DFT results

| Crystal | System | Functional | Remark | Result |
|---|---|---|---|---|
| an isolated pair of neutral Be and Sb atoms | lowest electronic state found, relative to the separate atoms | scalar-relativistic r2SCAN | not checked against measurements | interaction energy (0.125 Å apart) 9322.1 eV; interaction energy (0.15 Å apart) 6803.6 eV; interaction energy (0.2 Å apart) 4031.7 eV; interaction energy (0.25 Å apart) 2553.7 eV; interaction energy (0.3 Å apart) 1685.7 eV; interaction energy (0.35 Å apart) 1160.4 eV |
| isolated system of one neutral lithium atom and one neutral neon atom | lowest potential curve found, separated-atom asymptote set to zero | scalar-relativistic PBE0 | not checked against measurements | interaction energy (0.05 Å apart) 6307.9 eV; interaction energy (0.07 Å apart) 4059.6 eV; interaction energy (0.1 Å apart) 2457.7 eV; interaction energy (0.125 Å apart) 1746.0 eV; interaction energy (0.15 Å apart) 1290.7 eV; interaction energy (0.2 Å apart) 761.1 eV |
| an isolated pair of neutral Na and Sb atoms | lowest electronic state found, relative to the separate atoms | scalar-relativistic CCSD(T) | not checked against measurements | interaction energy (1.1 Å apart) 62.83 eV; interaction energy (1.2 Å apart) 41.24 eV; interaction energy (1.3 Å apart) 27.84 eV; interaction energy (1.4 Å apart) 19.31 eV; interaction energy (1.5 Å apart) 13.71 eV; interaction energy (1.6 Å apart) 9.912 eV |
| isolated system of one neutral scandium atom and one neutral bromine atom | lowest potential curve found, separated-atom asymptote set to zero | scalar-relativistic Hartree-Fock | not checked against measurements | interaction energy (0.25 Å apart) 7981.0 eV; interaction energy (0.3 Å apart) 5209.4 eV; interaction energy (0.35 Å apart) 3607.3 eV; interaction energy (0.4 Å apart) 2569.8 eV; interaction energy (0.45 Å apart) 1801.4 eV; interaction energy (0.5 Å apart) 1298.5 eV |
| isolated system of one neutral silicon atom and one neutral phosphorus atom | lowest potential curve found, separated-atom asymptote set to zero | scalar-relativistic CCSD(T) | not checked against measurements | interaction energy (0.125 Å apart) 10668.9 eV; interaction energy (0.15 Å apart) 7833.1 eV; interaction energy (0.2 Å apart) 4566.6 eV; interaction energy (0.25 Å apart) 2868.9 eV; interaction energy (0.3 Å apart) 1925.2 eV; interaction energy (0.35 Å apart) 1371.2 eV |
| isolated system of one neutral calcium atom and one neutral cobalt atom | lowest potential curve found, separated-atom asymptote set to zero | scalar-relativistic r2SCAN | not checked against measurements; r2SCAN's free Co atom has a configuration that isn't the lowest in CCSD(T) | interaction energy (1.4 Å apart) 5.435 eV; interaction energy (1.5 Å apart) 2.542 eV; interaction energy (1.6 Å apart) 1.072 eV; interaction energy (1.8 Å apart) -0.424 eV; interaction energy (2 Å apart) -1.006 eV |
| isolated system of one neutral copper atom and one neutral strontium atom | lowest potential curve found, separated-atom asymptote set to zero | scalar-relativistic CCSD(T) | not checked against measurements | interaction energy (0.35 Å apart) 4827.8 eV; interaction energy (0.4 Å apart) 3370.2 eV; interaction energy (0.45 Å apart) 2413.7 eV; interaction energy (0.5 Å apart) 1758.7 eV; interaction energy (0.6 Å apart) 998.1 eV; interaction energy (0.7 Å apart) 552.7 eV |
| isolated system of one neutral palladium atom and one neutral lutetium atom | lowest potential curve found, separated-atom asymptote set to zero | scalar-relativistic Hartree-Fock | not checked against measurements | interaction energy (0.35 Å apart) 10827.7 eV; interaction energy (0.4 Å apart) 7390.3 eV; interaction energy (0.45 Å apart) 5134.7 eV; interaction energy (0.5 Å apart) 3595.2 eV; interaction energy (0.6 Å apart) 1902.1 eV; interaction energy (0.7 Å apart) 1077.8 eV |